1. Ag2HgGeTe3S in Cm, (110) surface, ending in half a plane of Hg over Te: r²SCAN+rVV10 surface energy γ̄ (mean of top and bottom surfaces) 0.37 J/m2, mean direction-averaged surface stress (tensile positive) 0.1 N/m
2. pentavanadium octasulfide (V<sub>5</sub>S<sub>8</sub>) in C2/m, (100) surface plane, S-terminated, with S and 3 V beneath and, on the other side, VS<sub>2</sub>-terminated, with VS<sub>2</sub> beneath: DFT (r2SCAN) surface energy γ̄ (mean of top and bottom surfaces) 0.59 J/m2, mean direction-averaged surface stress (tensile positive) 1.0 N/m